First-principles data

Q: What does DFT (r2SCAN) give for Ba₃Ga₃Sn₂SbO₁₄ (space group P321)?
A: The net spin moment is 0.00 Bohr magnetons per atom.

Q: What does DFT (r2SCAN) give for LaCuTe2 (space group Pnma)?
A: The ε_elec from r2SCAN is 9.69.